Simulation summary

PET-OMat-S (machine-learned potential) predicts that Fe2AlGe (space group P4/mmm) (remark: without LO-TO splitting) has a highest-frequency Γ mode without LO–TO splitting of 365 cm^-1.
DFT (PBEsol) gives In3Al2P4Sb (space group Imm2) (remark: without LO-TO splitting) a highest-frequency Γ mode without LO–TO splitting of 402 cm^-1.
r2SCAN meta-GGA gives Rb2SeCl6 (space group Fm-3m) (remark: without LO-TO splitting) a highest-frequency Γ mode without LO–TO splitting of 285 cm^-1.
DFT (PBEsol) predicts that AuMg3Zn2 (space group No. 38) (remark: without LO-TO splitting) has a highest-frequency Γ mode without LO–TO splitting of 308 cm^-1.